A Cl$_\text{Au}$ center in Au in Fm-3m was studied in PBEsol (remark: not checked against measurements), where its relative formation energy of Cl (most stable site = 0) equals 0.00 eV.
the reaction HCl* → Cl* + H* on Si-terminated TiSi(210) (axes b < c < a) was studied in harmonic transition-state theory on optB88-vdW//rev-vdW-DF2 (remark: the same calculation in rev-vdW-DF2 missed its lab check on barriers; the saddle is mainly another motion than the bond's breaking), where its log10 of the forward rate coefficient in s⁻¹ at 200 °C equals 12.8, its log10 of the forward rate coefficient in s⁻¹ at 300 °C equals 12.8, its log10 of the forward rate coefficient in s⁻¹ at 400 °C equals 12.8, its 300 °C reverse rate constant per site at unit coverages, log10(k/s⁻¹) equals 2.2 and its log10 of the reactive uptake coefficient per gas-surface collision at T = 300 °C equals 0.0.
Within LAK + defect scattering theory, off-center substitutional N at the Re site in Re$_{2}$Al in I4/mmm (remark: not checked against measurements) is found to have a Δρ$_{0}$,avg/c in the dilute limit of 35.0 μΩ cm per at.%.
Within r2SCAN, rutile-type IrO$_{2}$ (r2SCAN lattice parameters and atomic positions) is found to have a ballistic conductance per unit area across the (001) plane of 0.522 ×10¹⁵ S/m², a ballistic conductance per unit area across the (100) plane of 0.686 ×10¹⁵ S/m², a ballistic conductance per unit area across the (110) plane of 0.650 ×10¹⁵ S/m², a ballistic conductance per unit area across the (101) plane of 0.579 ×10¹⁵ S/m² and a ballistic conductance per unit area across the (111) plane of 0.608 ×10¹⁵ S/m².
Within r2SCAN, P substituting for Co at the Σ9 (221)[1-10] symmetric tilt grain boundary in fluorite CoSi2 (on the most open Co site of the GB, 1 solute/1.27 nm²) (remark: not checked against measurements) is found to have a segregation energy E$_{seg}$ (zero: solute substituting in bulk CoSi$_{2}$, negative: bound) of 0.13 eV.
Within rev-vdW-DF2, CH$_{2}$CC adsorbed at the Ru/Si-terminated (110) face of CsCl-type RuSi is found to have a net Bader charge of the adsorbate of -1.10 e, a work function change upon adsorption at one adsorbate per 0.97 nm² of -0.17 eV and a highest adsorbate normal-mode frequency (harmonic approximation) of 3130 1/cm.
Within HSE06 ΔSCF on r²SCAN+rVV10 geometries, a C atom (in C2HF3O2; bonded to 2 O and C, and to Si of the surface) of reacted CF3COOH (inserted into a surface Si-Si bond) on Si(100)-(2×1), with one H on each dimer atom (coverage 0.85 per nm²) (remark: not checked against measurements; other products may be lower) is found to have a C 1s core-level shift with respect to C bound to 2 O and another C in gaseous CF$_{3}$COOH of -4.03 eV.
Within CCSD(T)//ωB97X-D3(BJ), gaseous HfCl(NH2)3 (name: triamidochlorohafnium) (remark: not checked against measurements; the ion is at best metastable) is found to have a VDE (anion) of 1.05 eV.